- a-SiO2 surface, OH coverage 4.1 nm⁻², reaction O-H* + O-V(NMe2)3* → (O)2V(NMe2)2* + HNMe2 (later ligand exchange; following O-H* + V(NMe2)4 → O-V(NMe2)3* + HNMe2; the grafted V is bonded to one O of the surface), lateral cell area of 1.45 nm²: RPBE//r²SCAN+rVV10 (remark: r2SCAN+rVV10 missed its lab check on barriers; a higher saddle may lie on the way; one patch of a glass that a learned potential made) activation barrier 0.52 eV, reverse barrier (from the adsorbed products) 0.28 eV, overall barrier (largest rise from any state to a later one, desorption included) 0.52 eV
- hydrogen-terminated germanium (110) with one Ge-H bond per top-layer atom, etch step (*Ge)(*GeH)GeF2 + HF(g) + HF(g) → (*Ge)GeF3 + *GeH2 + HF(g) (HF breaking the Ge-Ge chain bond, with a second HF as the proton's relay; once the site has reacted with 1 HF), 1.36 nm² slab model: rev-vdW-DF2//r²SCAN+rVV10 (remark: r2SCAN+rVV10 missed its lab check on barriers) activation barrier (from the adsorbed state) 1.73 eV, transition-state energy (relative to the separated reactants) 0.92 eV, reverse barrier (from the adsorbed products) 0.92 eV